First-principles data

## amorphous In-Ga-Zn oxide (In:Ga:Zn = 2:1:1), O atom (neighbours Zn at 1.90 Å (which has 4 O), In at 2.09 Å (6 O), In at 2.15 Å (7 O)), defect-free, quenched sample 2, 1 eV broadening, energy scale calibrated to ZnO's measured peak
LAK with a full core hole on r2SCAN geometries results
remark: such values missed their lab check; a learned potential made the glass
peak energy of the O K-edge absorption (5th of 5 peaks): 546.3 eV

## amorphous indium gallium zinc oxide with an atomic ratio of In:Ga:Zn = 5:1:6, O atom (neighbours Zn at 1.97 Å (which has 4 O), Zn at 2.06 Å (5 O), In at 2.09 Å (6 O)), undefected host, quenched structure no. 3, broadening width 1 eV, energies corrected to reproduce the experimental peak in ZnO
r2SCAN with half a core hole results
remark: such values missed their lab check; a learned potential made the glass
peak energy of the O K-edge absorption (5th of 5 peaks): 545.8 eV

## amorphous indium gallium zinc oxide with an atomic ratio of In:Ga:Zn = 4:1:1, O atom (neighbours In at 2.00 Å (which has 5 O), In at 2.06 Å (6 O), In at 2.19 Å (5 O)), undefected host, quenched structure no. 3, broadening width 1 eV, energies corrected to reproduce the experimental peak in ZnO
r2SCAN with a full core hole results
remark: such values missed their lab check; a learned potential made the glass
peak energy of the O K-edge absorption (5th of 5 peaks): 545.3 eV

## amorphous indium-gallium oxide (3:1 In:Ga), O atom (neighbours In at 2.01 Å (which has 4 O), In at 2.08 Å (6 O), In at 2.11 Å (5 O)), undefected host, quenched structure no. 2, broadening width 1 eV, energies corrected to reproduce the experimental peak in ZnO
r2SCAN with a full core hole results
remark: such values missed their lab check; a learned potential made the glass
peak energy of the O K-edge absorption (5th of 5 peaks): 545.8 eV

## amorphous In-Ga-Zn oxide (In:Ga:Zn = 1:1:4), O atom (neighbours Zn at 1.95 Å (which has 4 O), In at 2.11 Å (5 O), In at 2.18 Å (5 O), Zn at 2.21 Å (5 O); 2.82 Å from the defect) at an O vacancy (charge +2; the missing O was bonded to 1 In and 3 Zn; nearest metals Zn at 2.4 Å, Zn at 2.4 Å, Zn at 2.4 Å, In at 2.6 Å and Zn at 3.1 Å), 1 eV broadening, energy scale calibrated to ZnO's measured peak
LAK with a full core hole on r2SCAN geometries results
remark: such values missed their lab check; a learned potential made the glass; includes a lasting rearrangement of the glass
peak energy of the O K-edge absorption (5th of 5 peaks): 544.3 eV

## low-density a-InGaZnO$_{4}$ model with ρ = 4.75 g·cm⁻³, O atom (neighbours Ga at 1.82 Å (which has 4 O), In at 2.10 Å (4 O), In at 2.23 Å (5 O); 3.16 Å from the defect) at an O vacancy (charge +2; the missing O was bonded to 1 In and 2 Zn; nearest metals In at 2.3 Å, Zn at 2.5 Å, Zn at 2.8 Å, Ga at 3.2 Å and Ga at 3.4 Å), spectrum broadened by 1 eV, photon energies calibrated using the experimental ZnO peak
LAK with a full core hole on r2SCAN geometries results
remark: such values missed their lab check; a learned potential made the glass
peak energy of the O K-edge absorption (5th of 6 peaks): 540.8 eV
peak energy of the O K-edge absorption (6th of 6 peaks): 544.0 eV

## amorphous indium gallium zinc oxide with an atomic ratio of In:Ga:Zn = 1:1:2, O atom (neighbours Zn at 1.94 Å (which has 4 O), Zn at 1.94 Å (4 O), Zn at 2.00 Å (4 O), In at 2.25 Å (5 O)), undefected host, quenched structure no. 1, broadening width 1 eV, energies corrected to reproduce the experimental peak in ZnO
r2SCAN with half a core hole results
remark: such values missed their lab check; a learned potential made the glass
peak energy of the O K-edge absorption (5th of 5 peaks): 547.1 eV

## amorphous In-Ga-Zn oxide (In:Ga:Zn = 5:1:3), O atom (neighbours In at 2.10 Å (which has 5 O), In at 2.11 Å (6 O), In at 2.15 Å (6 O)), defect-free, quenched sample 1, 1 eV broadening, energy scale calibrated to ZnO's measured peak
r2SCAN with half a core hole results
remark: such values missed their lab check; a learned potential made the glass
peak energy of the O K-edge absorption (5th of 5 peaks): 547.3 eV

## amorphous indium-gallium oxide (1:1 In:Ga), O atom (neighbours In at 2.04 Å (which has 6 O), In at 2.14 Å (5 O), In at 2.15 Å (7 O); 3.4 Å from the defect) at an O vacancy (charge 0; the missing O was bonded to 1 In and 2 Ga; nearest metals Ga at 1.4 Å, Ga at 1.6 Å, In at 2.6 Å, In at 3.8 Å and In at 3.9 Å), spectrum broadened by 1 eV, photon energies calibrated using the experimental ZnO peak
r2SCAN with a full core hole results
remark: such values missed their lab check; a learned potential made the glass
peak energy of the O K-edge absorption (5th of 5 peaks): 546.7 eV

## amorphous indium-zinc oxide (1:1 In:Zn), O atom (neighbours Zn at 1.98 Å (which has 4 O), Zn at 2.00 Å (4 O), Zn at 2.06 Å (4 O), In at 2.17 Å (5 O); 2.73 Å from the defect) at an O vacancy (charge 0; the missing O was bonded to 3 In; nearest metals In at 1.8 Å, In at 1.9 Å, In at 2.7 Å, Zn at 3.0 Å and Zn at 3.3 Å), spectrum broadened by 1 eV, photon energies calibrated using the experimental ZnO peak
r2SCAN with a full core hole results
remark: such values missed their lab check; a learned potential made the glass
peak energy of the O K-edge absorption (5th of 5 peaks): 547.0 eV